Simulation summary

CuYSrTe2S [No. 63] by r²SCAN+rVV10 shifted to the HSE06 gap -> refractive index for 589 nm light polarised parallel to the a-axis 3.25, real part of the refractive index for E ∥ b at 589 nm 3.31, index of refraction along c at a wavelength of 589 nm 3.06
Tl$_{4}$SiS$_{4}$ [Cc] by r²SCAN+rVV10 shifted to the HSE06 gap -> index of refraction along c at a wavelength of 589 nm 2.92, index of refraction for 589 nm light polarized perpendicular to the bc-plane 3.00, real part of the refractive index for E ∥ b at 589 nm 3.09